Q: What does r2SCAN+rVV10 give for C15H9F9Sn in P-1?
A: The average partial charge on tin by Bader partitioning is 1.65 e, the average partial charge on carbon by Bader partitioning is 0.27 e, the average partial charge on hydrogen by Bader partitioning is 0.03 e and the average partial charge on fluorine by Bader partitioning is -0.67 e.